Within DFT (PBEsol), LiAlI₄ (space group I4̄, tetragonal) ((100) in-plane biaxial strain of -0.5%) is found to have an E(ε) − E(0) of 0.078 meV/atom and an average in-plane stress (tensile positive) of -0.066 GPa.

Within DFT-LDA, GeBiTe₂Se (space group C2, monoclinic) ((001) in-plane biaxial strain of -0.5%) is found to have an E(ε) − E(0) of 0.351 meV/atom and an average in-plane stress (tensile positive) of -0.354 GPa.

Within TASK, φ-AgIn₂ (space group I4/mcm, tetragonal) ((001) in-plane biaxial strain of -1%) is found to have a N(E) within ~0.2 eV of E_F of 0.341 states/eV per atom.

Sc2ZrN3 (space group Immm) (-0.5% uniaxial strain along [010]) was studied in DFT (PBEsol), where its N(E) within ~0.2 eV of E_F equals 0.185 states/eV per atom, its E(ε) − E(0) equals 0.406 meV/atom and its σ_uniaxial (tensile > 0) equals -2.361 GPa.